compound & symmetry & case & method & remark & result & measured \\
\hline
Al$_3$B$_5$N$_8$ & P3m1, trigonal & - & PBE+D3(BJ) & - & average volume per atom 10.0 Å³ per atom & - \\
ordered Si$_{0.5}$Ge$_{0.5}$O$_2$ & I4$_1$md, tetragonal & uniaxial [001] strain of -1% & rigid-ion Morse (force field) & - & E$_{strain}$ 1.296 meV atom⁻¹; uniaxial normal stress (compression negative) -4.727 GPa & - \\
CoNiGeSi & Pmc2$_1$, orthorhombic & uniaxial [100] strain of -1.5% & LDA & - & average DOS within approximately ±0.2 eV of the Fermi level 0.349 states/eV per atom; E$_{strain}$ 0.562 meV atom⁻¹; uniaxial normal stress (compression negative) -0.978 GPa & - \\
Zr2Pd3AlCl2 & I-4m2 & - & PBE+D3(BJ) & - & average volume per atom 19.9 Å³ per atom & - \\
TiSnS4 & - & sheet, on the lattice of TiSnSe4 & PBE+SOC & - & VBM depth below vacuum 6.47 eV & - \\
ordered In$_{0.5}$Ga$_{0.5}$Se & R3m, rhombohedral & in the InGaS$_2$ lattice & PBE0@PBE & - & calculated minimum direct band gap 2.167 eV & - \\
ordered Sc$_{0.8}$Al$_{0.2}$N & R-3m, rhombohedral & +3% biaxial strain parallel to (0001), zero out-of-plane strain & LDA & - & E$_{strain}$ 31.43 meV atom⁻¹; direction-averaged in-plane stress σ$_{ip}$ (positive for tension) 15.30 GPa & - \\
Al4As3P & P-43m & - & LDA & - & conduction-band effective mass 0.30 m0 & - \\
ordered Al$_{0.75}$In$_{0.25}$Sb & Pm-3m, cubic & - & LDA & - & average DOS within approximately ±0.2 eV of the Fermi level 0.574 states/eV per atom & - \\
strontium titanate & Amm2, orthorhombic & uniaxial [100] strain of -0.8% & GGA-PBEsol & doubtful: the cell may not be fully relaxed & mean electronic dielectric constant ε$_∞$ 6.161 & unstrained SrTiO3 (perovskite, Pm-3m): electronic permittivity 5.2 \\
Rb$_3$La$_2$P$_3$ & R-3m, rhombohedral & - & PET-OMAD-S (machine-learned potential) & without LO-TO splitting & highest optical phonon frequency at Γ 364 cm-1 & - \\
Ti$_2$NbN$_3$ & Immm, orthorhombic & +1.5% equibiaxial strain in (001) & r²SCAN & - & average DOS within approximately ±0.2 eV of the Fermi level 0.416 states/eV per atom; E$_{strain}$ 7.453 meV atom⁻¹; direction-averaged in-plane stress σ$_{ip}$ (positive for tension) 8.215 GPa & - \\